Computed values

At the r²SCAN level, LaMg2Zn2In2 in R-3m, No. 166 shows a plasma frequency ω_p of 3.90 eV, a root-mean-square Fermi velocity of 7.62 ×10⁵ m/s, a λ × ρ_0 of 25.1 ×10⁻¹⁶ Ω m², a lowest plasma frequency ω_p of 2.89 eV, a Drude plasma energy (maximum over directions) of 4.32 eV and a product of bulk resistivity and mean free path (ρ_0λ) along the optimal axis of 21.0 ×10⁻¹⁶ Ω m². According to r²SCAN, Mg2Au8Al in Immm, No. 71 has a plasma frequency ω_p of 6.24 eV, a root-mean-square Fermi velocity of 9.67 ×10⁵ m/s, a λ × ρ_0 of 13.0 ×10⁻¹⁶ Ω m², a lowest plasma frequency ω_p of 5.39 eV, a Drude plasma energy (maximum over directions) of 6.99 eV and a product of bulk resistivity and mean free path (ρ_0λ) along the optimal axis of 10.7 ×10⁻¹⁶ Ω m². At the r²SCAN+rVV10 level, BiGe4Te5 in Immm shows a plasma frequency ω_p of 4.21 eV, a root-mean-square Fermi velocity of 7.21 ×10⁵ m/s, a λ × ρ_0 of 22.8 ×10⁻¹⁶ Ω m², a lowest plasma frequency ω_p of 3.87 eV, a Drude plasma energy (maximum over directions) of 4.78 eV and a product of bulk resistivity and mean free path (ρ_0λ) along the optimal axis of 19.6 ×10⁻¹⁶ Ω m². At the r²SCAN level, Na9Sn4 in P63/mmc shows a plasma frequency ω_p of 2.75 eV, a root-mean-square Fermi velocity of 5.18 ×10⁵ m/s, a λ × ρ_0 of 34.9 ×10⁻¹⁶ Ω m², a lowest plasma frequency ω_p of 1.46 eV, a Drude plasma energy (maximum over directions) of 3.21 eV and a product of bulk resistivity and mean free path (ρ_0λ) along the optimal axis of 26.1 ×10⁻¹⁶ Ω m². According to r²SCAN, K4IO6 in R-3c, No. 167 has a plasma frequency ω_p of 0.31 eV, a root-mean-square Fermi velocity of 0.41 ×10⁵ m/s, a λ × ρ_0 of 237 ×10⁻¹⁶ Ω m², a lowest plasma frequency ω_p of 0.26 eV, a Drude plasma energy (maximum over directions) of 0.33 eV and a product of bulk resistivity and mean free path (ρ_0λ) along the optimal axis of 222 ×10⁻¹⁶ Ω m². According to r²SCAN+rVV10, La8Sb4AsSe3 in R-3m, No. 166 has a plasma frequency ω_p of 3.54 eV, a root-mean-square Fermi velocity of 6.38 ×10⁵ m/s, a λ × ρ_0 of 25.4 ×10⁻¹⁶ Ω m², a lowest plasma frequency ω_p of 3.51 eV, a Drude plasma energy (maximum over directions) of 3.60 eV and a product of bulk resistivity and mean free path (ρ_0λ) along the optimal axis of 25.2 ×10⁻¹⁶ Ω m². According to r²SCAN, YNi4Pd8 in I4/mmm has a plasma frequency ω_p of 3.82 eV, a root-mean-square Fermi velocity of 3.35 ×10⁵ m/s, a λ × ρ_0 of 14.0 ×10⁻¹⁶ Ω m², a lowest plasma frequency ω_p of 3.53 eV, a Drude plasma energy (maximum over directions) of 4.35 eV and a product of bulk resistivity and mean free path (ρ_0λ) along the optimal axis of 10.1 ×10⁻¹⁶ Ω m². According to r²SCAN, Sr2AgGe2 in C2/m has a plasma frequency ω_p of 2.54 eV, a root-mean-square Fermi velocity of 4.03 ×10⁵ m/s, a λ × ρ_0 of 32.8 ×10⁻¹⁶ Ω m², a lowest plasma frequency ω_p of 1.53 eV, a Drude plasma energy (maximum over directions) of 3.26 eV and a product of bulk resistivity and mean free path (ρ_0λ) along the optimal axis of 22.6 ×10⁻¹⁶ Ω m². At the r²SCAN level, Pd2AuGa2 in P4/mbm, No. 127 shows a plasma frequency ω_p of 5.53 eV, a root-mean-square Fermi velocity of 7.83 ×10⁵ m/s, a λ × ρ_0 of 13.5 ×10⁻¹⁶ Ω m², a lowest plasma frequency ω_p of 5.31 eV, a Drude plasma energy (maximum over directions) of 5.94 eV and a product of bulk resistivity and mean free path (ρ_0λ) along the optimal axis of 10.9 ×10⁻¹⁶ Ω m². According to r²SCAN, Mn2Zn in Cmcm has a plasma frequency ω_p of 3.50 eV, a root-mean-square Fermi velocity of 3.37 ×10⁵ m/s, a λ × ρ_0 of 15.7 ×10⁻¹⁶ Ω m², a lowest plasma frequency ω_p of 2.53 eV, a Drude plasma energy (maximum over directions) of 3.98 eV and a product of bulk resistivity and mean free path (ρ_0λ) along the optimal axis of 12.8 ×10⁻¹⁶ Ω m². According to r²SCAN, Na4Yb2GeP4 in Cc, No. 9 has a plasma frequency ω_p of 0.79 eV, a root-mean-square Fermi velocity of 1.19 ×10⁵ m/s, a λ × ρ_0 of 193 ×10⁻¹⁶ Ω m², a lowest plasma frequency ω_p of 0.57 eV, a Drude plasma energy (maximum over directions) of 0.89 eV and a product of bulk resistivity and mean free path (ρ_0λ) along the optimal axis of 165 ×10⁻¹⁶ Ω m². According to r²SCAN, CaLaPd5Sb2 in P4/mmm, No. 123 has a plasma frequency ω_p of 3.63 eV, a root-mean-square Fermi velocity of 6.82 ×10⁵ m/s, a λ × ρ_0 of 26.7 ×10⁻¹⁶ Ω m², a lowest plasma frequency ω_p of 3.49 eV, a Drude plasma energy (maximum over directions) of 3.88 eV and a product of bulk resistivity and mean free path (ρ_0λ) along the optimal axis of 24.6 ×10⁻¹⁶ Ω m².